Computed values

Task: estimate the DFT-r2SCAN result for a (0001)-oriented Al3CoTa2 surface [R-3m] (outermost layer Ta, subsurface Co).
Answer: work function φ 4.2 eV

Q: What does r2SCAN with HSE06 band edges give for a K-on-Ba substitution in GaNdBaO4 [P212121]?
A: The number of unpaired electrons (q = +1) is 0.00, the number of unpaired electrons (q = 0) is 1 and the number of unpaired electrons (q = -1) is 0.00.

Q: What does DFT-r2SCAN give for the (0001) surface of KCdZn2(BO3)2F [P-31c] (ending in KF over Zn, from the bulk band edges)?
A: The electron affinity (EA) is 1.6 eV.

Q: What does DFT-r2SCAN give for a (100)-oriented CuMg4Y surface [Cmmm] (outermost layer 2 Mg, subsurface 2 Mg, Y, 2 Cu and 2 Mg)?
A: The Mg surface-atom displacement along the outward normal, referenced to the slab center is -0.05 Å.

Q: What does DFT-r2SCAN give for Ru-vacancy-assisted migration of Ru-site Mn in ruthenium [P63/mmc] (hcp)?
A: The 3D migration barrier is 2.21 eV, the highest solute-jump saddle-point energy E_sp is 1.17 eV, the Arrhenius activation energy for diffusion is 4.98 eV, the vacancy formation energy (VFE) is 2.89 eV and the solute-vacancy binding energy (positive when binding is favorable) is 0.12 eV.

Task: estimate the DFT-HSE06 result for the (001) surface of VP4 [C2/c] (ending in 2 P over V, from the bulk band edges).
Answer: electron affinity (EA) 4.6 eV

Task: estimate the r2SCAN+rVV10 result for a neutral vacant S site in bismuth disulfide [C2/m] (site 4i at 0.42 0 0.47, S-rich).
Answer: E_form 0.7 eV

Task: estimate the DFT-r2SCAN result for the (111) surface of SrNi2P4 [Fddd] (ending in Sr over 2 P).
Answer: Sr surface-atom displacement along the outward normal, referenced to the slab center -0.19 Å

Q: What does r2SCAN with HSE06 band edges give for a vacant Al site in AlGaCu2Se4 [I-42m] (remark: further charges may be stable)?
A: The number of unpaired electrons (q = -1) is 0.00 and the number of unpaired electrons (q = -2) is 1.

Task: estimate the DFT-r2SCAN result for a (101)-oriented Au2Ho surface [I4/mmm] (outermost layer Au, subsurface Ho).
Answer: Au surface-atom displacement along the outward normal, referenced to the slab center -0.13 Å

Q: What does DD-RSH-CAM give for an O self-interstitial in barium arsenate [R-3m]?
A: The (2+/1+) double donor level above the valence band is 1.97 eV, the (2+/1+) double donor level below the conduction band is 6.34 eV, the (1+/0) donor level above the valence band is 2.79 eV, the (1+/0) donor level below the conduction band is 5.52 eV, the (0/1-) acceptor level above the valence band is 4.50 eV and the (0/1-) acceptor level below the conduction band is 3.81 eV.

Task: estimate the DFT-HSE06 result for a random alloy of Zr0.975Si0.025O2 [P21/c].
Answer: calculated E_g (with SOC) 5.25 eV and calculated direct band gap 5.32 eV